DFT results

SCAN predicts that TiNiCo2 (P4/mmm, No. 123) (at a pressure of 7.5 GPa) (remark: doubtful) has a density of states within about 0.2 eV of the Fermi level of 0.393 states/eV per atom, a mean Fermi velocity of 3.772 10⁵ m/s, a spin polarisation near the Fermi level of -85.37 % and a largest spin moment on one atom of 1.323 μB.
optB88-vdW predicts that NbAu (P4/mmm) (+2% biaxial strain in the (001) plane, other dimensions held) has a density of states within about 0.2 eV of the Fermi level of 0.882 states/eV per atom, a mean Fermi velocity of 5.080 10⁵ m/s, an energy relative to the unstrained cell of 15.05 meV/atom and a mean in-plane stress, positive in tension of 6.561 GPa.
r2SCAN meta-GGA gives Mn4FeIr3 (I4/mmm, No. 139) a density of states within about 0.2 eV of the Fermi level of 0.512 states/eV per atom, a spin polarisation near the Fermi level of 94.66 %, a shear modulus (Hill average) of 97.83 GPa, a Young's modulus (Hill average) of 247.3 GPa, an elastic constant C11 of 335.2 GPa and an elastic constant C12 of 39.55 GPa.
DFT (PBEsol) predicts that Sc6GeC (P2/m) (remark: doubtful: the average over energy may be far from the value at the Fermi level itself, and can even change the other way) has a density of states within about 0.2 eV of the Fermi level of 1.251 states/eV per atom.
BLYP gives NaAu2PO4 (I-42m) a density of states within about 0.2 eV of the Fermi level of 0.108 states/eV per atom.
rev-vdW-DF2 gives RbCuScF6 (P312, No. 149) (remark: doubtful: the average over energy may be far from the value at the Fermi level itself, and can even change the other way) a density of states within about 0.2 eV of the Fermi level of 0.615 states/eV per atom.
HSE06 hybrid DFT gives In2Li2SrP2 (R-3m, No. 166) a density of states within about 0.2 eV of the Fermi level of 0.116 states/eV per atom.
MGGAC predicts that YUO4 (P4/mmm, No. 123) (+2.4% (001) biaxial strain) (remark: doubtful) has a density of states within about 0.2 eV of the Fermi level of 0.159 states/eV per atom and a spin polarisation near the Fermi level of 100 %.
DFT-LDA gives GaCoF6 (R-3) (at 5 GPa) a density of states within about 0.2 eV of the Fermi level of 0.881 states/eV per atom, a spin polarisation near the Fermi level of -99.82 % and a largest spin moment on one atom of 3.035 μB.
DFT (PBEsol) gives L12 Pt3Sn (Pm-3m) (+3.6% shear strain between [110] and [001]) a density of states within about 0.2 eV of the Fermi level of 0.310 states/eV per atom, a mean Fermi velocity of 3.015 10⁵ m/s, an energy relative to the unstrained cell of 4.909 meV/atom and a shear stress of 2.850 GPa.
r2SCAN meta-GGA predicts that CdLaAu2Zn2 (P-3m1, No. 164) (+2.25% strain applied along the [11-20] axis) has a density of states within about 0.2 eV of the Fermi level of 0.512 states/eV per atom, an energy relative to the unstrained cell of 3.330 meV/atom and a uniaxial stress, positive in tension of 2.191 GPa.
rMS-RPBEl predicts that MoTaS4 (P-6m2) has a density of states within about 0.2 eV of the Fermi level of 0.391 states/eV per atom.